{"compound": "Ag₂Pd₂SbAs", "space_group": "P4mm", "system": "in the Rh₂Pd₂SbAs lattice", "method": "r²SCAN", "density of electronic states g(E) within roughly 0.2 eV on either side of the Fermi level [states/eV per atom]": 0.365}
{"compound": "PSeCl", "space_group": "P2₁/m", "method": "rev-vdW-DF2", "formation enthalpy [eV atom⁻¹]": -0.28}
{"compound": "selenium monosulfide", "space_group": "C2", "method": "r2SCAN+D3(BJ)", "remark": "doubtful", "electron effective mass [m0]": 0.70}
{"compound": "Pd3Pb", "space_group": "Pm-3m", "method": "r2SCAN+rVV10", "density of electronic states g(E) within roughly 0.2 eV on either side of the Fermi level [states/eV per atom]": 0.324, "Fermi-surface average of v_F [10⁵ m/s]": 2.331}
{"compound": "InBiSb2S3Te3", "space_group": "Cm", "system": "Cm order with 67% unlike pairs", "method": "r²SCAN", "remark": "doubtful: it includes the strain energy of another functional's geometry", "E − E(Pm ordering) [meV/atom]": -4.171}
{"compound": "WMo₂SiN₂", "space_group": "P4mm", "method": "r²SCAN", "density of electronic states g(E) within roughly 0.2 eV on either side of the Fermi level [states/eV per atom]": 0.402}
{"compound": "MgInSnSb", "space_group": "P4mm", "system": "uniaxial strain ε = -1.5% along [001]", "method": "PET-MAD-S 1.6 (machine-learned potential)", "E_strained − E_unstrained [meV/atom]": 0.842, "uniaxial stress (tension positive) [GPa]": -0.530}
{"compound": "Ta5Rh", "space_group": "Cmmm", "method": "BEEF-vdW", "density of electronic states g(E) within roughly 0.2 eV on either side of the Fermi level [states/eV per atom]": 0.770}
{"compound": "Ti₂PdAuGa₄", "space_group": "Amm2", "method": "MACE-MPA-0 (machine-learned potential)", "remark": "doubtful: it relaxed to a cell whose proportions differ from the given one's by over 8%", "lowest q = 0 optical phonon frequency ν_opt (minus sign if imaginary) [cm^-1]": 60.68}
{"compound": "HfNiSi₃", "space_group": "P2/m", "system": "+1.6% biaxial strain in (100), no Poisson relaxation", "method": "HSE", "computed energy band gap [eV]": 0.00}
{"compound": "NaICl₂", "space_group": "P6₃/mmc", "method": "GGA-PBEsol", "formation enthalpy [eV atom⁻¹]": -1.09}
{"compound": "MnCo₂Fe₉", "space_group": "P4/mmm", "method": "GGA-PBEsol", "remark": "doubtful; without LO-TO splitting", "ω_max(Γ) [cm^-1]": 287}
{"compound": "Fe₃Al₃Si", "space_group": "R3̄m", "method": "PET-OMat-S (machine-learned potential)", "C44 [GPa]": 90.97, "Voigt-Reuss-Hill Poisson ratio ν_VRH": 0.251, "longitudinal sound velocity v_l (polycrystalline) [km s⁻¹]": 7.660, "polycrystalline transverse sound velocity [km s⁻¹]": 4.416, "Debye temperature from elastic constants [K]": 626.4}
{"compound": "W2NbS2Se2Te2", "space_group": "P3m1", "method": "rev-vdW-DF2", "average volume per atom [A^3/atom]": 21.9}
{"compound": "alpha-yttrium disilicate", "system": "+1% strain along the [001] axis, no transverse cell relaxation", "method": "PET-OMAD-S (machine-learned potential)", "E_strained − E_unstrained [meV/atom]": 0.696, "uniaxial stress (tension positive) [GPa]": 1.837}
{"compound": "GdCr₂Ge₂", "space_group": "I4/mmm", "method": "rMS-RPBEl", "average volume per atom [A^3/atom]": 18.1}
{"compound": "trifluorosilane", "space_group": "P6₃", "system": "at a pressure of 2 GPa", "method": "rVV10", "computed direct band gap [eV]": 8.404}
{"compound": "zircon-type scandium phosphate", "space_group": "I4₁/amd", "system": "+2.4% strain along the [100] axis, no transverse cell relaxation", "method": "DFT-LDA", "computed direct band gap [eV]": 4.560}
{"compound": "Al₂SSe₂", "space_group": "I4₁md", "method": "GGA-PBEsol", "hole effective mass m_h* harmonically averaged over directions [m0]": 0.479, "Hill-averaged shear modulus G_H [GPa]": 12.66, "VRH-averaged elastic modulus E [GPa]": 32.96, "C11 [GPa]": 74.25, "C12 [GPa]": 13.10}
{"compound": "PdNi5", "space_group": "C2/m", "system": "spins alternating (010) planes", "method": "SOGGA", "magnetization M [μ_B/atom]": 0.00}
{"compound": "MgLa₂NbO₆", "space_group": "R3̄", "method": "PET-OMat-S (machine-learned potential)", "C44 [GPa]": 54.89, "Voigt-Reuss-Hill Poisson ratio ν_VRH": 0.307, "longitudinal sound velocity v_l (polycrystalline) [km s⁻¹]": 6.110, "polycrystalline transverse sound velocity [km s⁻¹]": 3.223, "Debye temperature from elastic constants [K]": 455.8}
{"compound": "InSiTe₃", "system": "atomically thin sheet, in-plane strain: -1.5%, biaxial", "method": "HSE", "mean nearest-neighbour distance [Å]": 2.553, "thickness d from the bottommost to the topmost atom [Å]": 3.806, "d_min(Te–first shell) [Å]": 2.493, "maximum distance from Te to its first-shell neighbors [Å]": 2.493}
{"compound": "NaLiNb2Se4", "space_group": "P-3m1", "method": "r²SCAN", "electron effective mass [m0]": 0.58}
{"compound": "La₂CrRu₃P₄", "space_group": "P4̄m2", "method": "MS1", "computed energy band gap [eV]": 0.00}